Computed values

At the HSE06 hybrid DFT level, a regular Si-Si bond with added Cl near the SiO₂/Si(001) interface (model 3) (1.6 Å from interface 1 on the Si side) (remark: one site in one model; the passivant doesn't stay bonded at the defect; the defect moves or rebonds away from this site; its depth differs with its charge; not checked against measurements) shows a binding energy Eb referenced to an isolated Cl atom, positive for a bound state, with the defect charge unchanged at 0 of 1.41 eV and a Cl detachment energy to a free atom (electron chemical potential at Si midgap, positive if bound) of 1.41 eV.